Simulation summary

According to PBEsol ΔSCF on r2SCAN+rVV10 geometries, a Si atom (bonded to 2 H and 2 Cl, and to O of the surface) of intact adsorbed SiH2Cl2 on hydroxyl-terminated wurtzite ZnO(0001) with bridging OH at a surface density of 5.6 nm⁻² (areal coverage of 0.92 per square nanometer) (remark: not checked against measurements; the slab has an unscreened polarization field; at best metastable, as a reacted form is lower; a bond of the surface opens) has a binding-energy shift ΔE_B of the Si 2p3/2 level from that of Si bound to 2 H and 2 Cl in gaseous SiH2Cl2 of -3.61 eV.
According to HSE06 ΔSCF on r2SCAN+rVV10 geometries, a Si atom (in SiH3; bonded to 3 H, and to Si of the surface) of the adsorbed product of the step Si-H* + SiH3(NiPr2) → Si-SiH3* + HNiPr2 on Si0.5Ge0.5(100)(2×1) surface with one hydrogen atom bonded to each end of every dimer (areal coverage of 0.82 per square nanometer) (remark: not checked against measurements; one random arrangement of the alloy; the product may have lower forms) has a Si 2p3/2 core-level shift with respect to gaseous SiH3(NiPr2) (its Si bound to 3 H and N) of -1.66 eV.
According to RPBE ΔSCF on r2SCAN+rVV10 geometries, a Si atom (in a molecule with no bond to the surface; bonded to N and 3 C) of intact adsorbed SiMe3(NEt2) on Ru(0001), with a full layer of H in fcc hollows (coverage 0.99 per nm²) (remark: not checked against measurements; at best metastable, as a reacted form is lower; the hole is probably overscreened in this small cell) has a core-level Si 2p3/2 binding-energy shift (relative to Si bonded to N and 3 C in gaseous SiMe3(NEt2), after adding the adsorbate-free surface's work function) of -0.67 eV.
According to r2SCAN ΔSCF on r2SCAN+rVV10 geometries, a Si atom (in Cl2Si; bonded to 2 Cl, and to 2 O of the surface) of the adsorbed product of the step SiCl3* → SiCl2* + Cl* (earlier: Si2Cl6 dissociates at its bond to SiCl3; SiCl3 = trichlorosilyl) on bare monoclinic-phase HfO2 (-111) substrate (areal coverage of 0.76 per square nanometer) (remark: not checked against measurements; the product may have lower forms) has a Si 2p3/2 XPS chemical shift referenced to the Si atom bonded to Si and 3 Cl in the free Si2Cl6 molecule of -0.88 eV, an initial-state Si 2p3/2 CLS vs. Si with 3 Cl and one Si as nearest neighbors in Si2Cl6 vapor of -0.18 eV and a relaxation contribution to the Si 2p3/2 chemical shift, referenced to silicon bonded to 3 Cl and one Si in the free Si2Cl6 molecule of -0.70 eV.